ordered BaIn3.5Al0.5 in #115 by r2SCAN meta-GGA => N(E) within ~0.4 eV of EF 0.267 states/eV per atom
NbTi3O8 in #8, neutral vacant oxygen site (Va_O) (site 3 of 8), cell size N_atoms = 36 by BEEF-vdW => N(E) within ~0.4 eV of EF 0.530 states/eV per atom
Y3Zr2N4 in #164, tungsten substitutional on zirconium (W_Zr), substitution level 1/8 by HSE06 hybrid DFT => N(E) within ~0.4 eV of EF 0.286 states/eV per atom
Cr3Ge in #223 by HSE06 hybrid DFT => N(E) within ~0.4 eV of EF 0.524 states/eV per atom
Ba6Ga5O in R-3c by r2SCAN+SOC (remark: doubtful: the average over energy may be far from the value at the Fermi level itself, and can even change the other way) => N(E) within ~0.4 eV of EF 0.454 states/eV per atom
Ti4Ir3 in #148 by HSE06 hybrid DFT => N(E) within ~0.4 eV of EF 0.726 states/eV per atom
YTa7Se4 in #44, dopants on mutually distant sites by vdW-DF2 => N(E) within ~0.4 eV of EF 0.502 states/eV per atom
CaAgZnSi2 in #119 by r2SCAN-L => N(E) within ~0.4 eV of EF 0.197 states/eV per atom
inverse Heusler Mn2CoGe in F-43m by DFT (PBEsol) (remark: doubtful) => N(E) within ~0.4 eV of EF 0.781 states/eV per atom, degree of spin polarisation around EF 64.11 %, largest local magnetic moment (spin contribution) 2.651 μ_B
VFe6Ga in #123, zinc substitutional on gallium (Zn_Ga), substitution level 1/4 by DFT (PBEsol) (remark: doubtful) => N(E) within ~0.4 eV of EF 0.867 states/eV per atom, degree of spin polarisation around EF -13.25 %, cell spin magnetic moment 41.87 μ_B, largest local magnetic moment (spin contribution) 2.395 μ_B
Sc4Rh2PtGa in R-3m by DFT (PBEsol) => N(E) within ~0.4 eV of EF 0.563 states/eV per atom
Mg2Pt5Au in #55, neutral magnesium-on-platinum antisite (Mg_Pt) (site 2 of 3), cell size N_atoms = 32 by r2SCAN meta-GGA => N(E) within ~0.4 eV of EF 0.639 states/eV per atom
TiTaFeCo in #216 by OFR2 => N(E) within ~0.4 eV of EF 0.709 states/eV per atom, degree of spin polarisation around EF 59.00 %, largest local magnetic moment (spin contribution) 1.195 μ_B
tantalum triselenide in #11 by optB88-vdW => N(E) within ~0.4 eV of EF 0.194 states/eV per atom
Hf4RhPd3 in #6, zinc substitutional on palladium (Zn_Pd) (site 2 of 3), substitution level 1/12 by DFT (PBEsol) => N(E) within ~0.4 eV of EF 0.765 states/eV per atom
fluorite-type platinum dialuminide in #225, tungsten substitutional on platinum (W_Pt), substitution level 1/8 by HSE06 hybrid DFT => N(E) within ~0.4 eV of EF 0.387 states/eV per atom
FeInGaO4 in Imma by DFT (PBEsol) => N(E) within ~0.4 eV of EF 0.347 states/eV per atom, degree of spin polarisation around EF -94.95 %, largest local magnetic moment (spin contribution) 3.506 μ_B
ordered Zr0.5Ti0.5NbN2 in #156 by TM => N(E) within ~0.4 eV of EF 0.330 states/eV per atom
YPo in #225 by BEEF-vdW => N(E) within ~0.4 eV of EF 0.728 states/eV per atom
Ti2WCo in #123, neutral vacant tungsten site (Va_W), cell size N_atoms = 32 by DFT (PBEsol) => N(E) within ~0.4 eV of EF 0.981 states/eV per atom, degree of spin polarisation around EF -1.32 %, cell spin magnetic moment 2.18 μ_B, largest local magnetic moment (spin contribution) 0.593 μ_B
Co5Al6 in #12, iron substitutional on cobalt (Fe_Co) (14-fold site), substitution level 1/15 by DFT (PBEsol) => N(E) within ~0.4 eV of EF 0.495 states/eV per atom
Sb6S2Se2Te5 in #12 by rVV10 => N(E) within ~0.4 eV of EF 0.126 states/eV per atom
Zr4NbZn3 in P4/mmm, Na substituting for Zr (next to 4 Nb, 4 Zn and 6 Zr), 12.5% Na by SOGGA => N(E) within ~0.4 eV of EF 0.864 states/eV per atom
Fe6Pt2PdNi in P4mm, Ga substituting for Pt (site 2 of 2), 25% Ga by r2SCAN+rVV10 => N(E) within ~0.4 eV of EF 0.673 states/eV per atom, degree of spin polarisation around EF -59.07 %, cell spin magnetic moment 38.3 μ_B, largest local magnetic moment (spin contribution) 3.161 μ_B